Q: What does r2SCAN meta-GGA give for an O vacancy with added H and F near the interface of orthorhombic Hf0.5Zr0.5O2(100) on amorphous SiO2 (0.7 Å into the orthorhombic Hf0.5Zr0.5O2 from interface 1) (remark: one site in one model; one charge is only metastable; the same calculation in HSE06 missed its lab check)?
A: The (+2/+1) charge transition level above the VBM of orthorhombic Hf₀.₅Zr₀.₅O₂ is 4.52 eV.